Computed values

Q: What does MACE-MPA-0 (machine-learned potential) give for MgCd2Se3 (space group C2)?
A: The volume per atom is 25.7 Å³/atom.